At the r²SCAN level, layered hexagonal (held flat) Al0.75Sc0.25N with Ga on 8.33% of the cation sites (clamped to the wurtzite phase's (0001) plane at -2% biaxial strain, one quasi-random Al32Sc12Ga4N48 cell) (remark: not checked against measurements) shows an a-axis length of 3.162 Å and a lattice parameter c of 4.657 Å.

At the HSE06 on r2SCAN geometries level, a Ga atom (bonded to 4 O; 3.76 Å from the defect) at an O vacancy (charge 0; the missing O was bonded to 1 Ga and 2 Zn; nearest metals Ga at 1.4 Å, Zn at 1.8 Å, Ga at 2.9 Å, Zn at 3.1 Å and Ga at 3.8 Å) in low-density amorphous InGaZnO<sub>4</sub> (5.53 g/cm³) (remark: such values missed their lab check; a learned potential made the glass) shows a NQCC C_Q for Ga-71 of -14.6 MHz.

At the r2SCAN+rVV10 level, pseudomorphic Ru/Pd(111) (3 atomic layers) (remark: the program warned about an electronic state; the slab's magnetism may be an artefact) shows an electronic work function (EWF) of 5.06 eV, a min. distance, first deposited layer to substrate palladium atoms of 2.71 Å, a q<sub>Bader</sub> per atom (first layer) of 0.08 e, a surface-layer spin moment per atom, magnitude, from Hirshfeld analysis of 0.00 μB and a d-band center of the top layer relative to the Fermi level of -1.51 eV.

According to ωB97X-D3(BJ), an intermediate of the gas-phase ligand exchange Pt(MeCp)(CH3)3 + AlH3 → PtH(CH3)3 + AlH2(MeCp) (in the singlet state, with the new bonds and those yet to be cleaved) has a Pt-C bond length (bond that breaks during the reaction) of 2.54 Å, a Mayer bond order for the platinum–carbon bond that undergoes cleavage in the reaction of 0.31, an Al-H bond length (bond that breaks during the reaction) of 1.81 Å, a Mayer bond order for the aluminum–hydrogen bond that undergoes cleavage in the reaction of 0.48, a separation of the platinum and hydrogen atoms between which the reaction forms a bond of 1.74 Å and a MBO of the Pt–H bond that forms in the reaction of 0.42.

According to DFT-LDA, perovskite SrZrO3 with 6 Ba for Sr in 8 formula units (one quasi-random cell, stress-free, space group P21/m, pseudocubic axes a ≤ b ≤ c) (remark: the same calculation in PBEsol on the r2SCAN+rVV10 structure missed its lab check) has an optical dielectric constant ε<sub>opt</sub> (E ∥ a) of 4.85, a b-axis optical permittivity of 4.85 and a clamped-ion dielectric constant in the c direction of 4.93.

According to transition-state theory on rev-vdW-DF2//r2SCAN+rVV10, the etch step H2O2(g) → H2O (near the surface, with no covalent bond to it) + O (on the site's own Si and its neighbour Ge), with the surface's Si-Ge (the named bond) parted (the first reaction of H2O2 near the Si-Ge dimer bond of (*Ge)2(*GeH)SiH; Ge in place of three of the site's Si neighbours) on dimer-reconstructed Si(100)-(2×1) surface with each dimer atom capped by one H (1.18 nm² supercell) (remark: r2SCAN+rVV10 missed its lab check on barriers; another bond may react more easily) has a log10 of the reaction rate per free site (s⁻¹) from the gas at 1 Torr and 25 °C of -3.0, a log10 of the reaction rate per free site (s⁻¹) from the gas at 1 Torr and 250 °C of -0.7, a log10 of the reaction rate per free site (s⁻¹) from the gas at 1 Torr and 600 °C of 0.8, a common logarithm of the elementary-step rate constant in s⁻¹ at 25 °C, referenced to the adsorbed state of 3.9 and a common logarithm of the elementary-step rate constant in s⁻¹ at 250 °C, referenced to the adsorbed state of 7.2.

At the optB88-vdW//rev-vdW-DF2 level, the reaction Ti(CH3CH(CH3)O)2* → Ti(CH3CH(CH3)O)* + CH3CH(CH3)O* on Si-terminated C54-TiSi2(111) (remark: the same calculation in rev-vdW-DF2 missed its lab check) shows a reaction barrier measured from the adsorbed reactant of 0.34 eV.

At the r2SCAN with semicore states level, an O atom (bonded to 1 In, 2 Ga and 1 Zn at 1.94 to 2.19 Å) in amorphous In-Ga-Zn-O (In:Ga:Zn = 3:1:2) (pristine structure from quench run 2) (remark: such values missed their lab check; a learned potential made the glass) shows a nuclear quadrupole coupling constant C_Q of ¹⁷O of -3.20 MHz.